At the HSE06 level, Sr2SnSbP (space group No. 8) shows a ΔE_mix vs. Cmc21 Sr2SnSb2 and Cmc21 Sr2SnP2 of 28.88 meV per atom.